Calculated properties

Formula; Space group; Case; Functional; Remark; Isotropic ¹⁷⁷Hf hyperfine coupling a [MHz]; Axial ¹⁷⁷Hf hyperfine coupling b (A∥ = a + 2b) [MHz]
monoclinic HfO2; P21/c; O vacancy paired with a substitutional Nb impurity at the Hf site, charge 0, spin 1/2, on the O site with 4 Hf at a mean 2.20 Å, about C1 symmetry, nucleus: Hf with 7 O at 2.04 to 2.24 Å, 3.4 Å from the atom with the most spin; PBEsol on HSE06 geometries; "hardly checked against measurements for such a metal; the isotropic part lacks core polarization"; 16.4; 0.35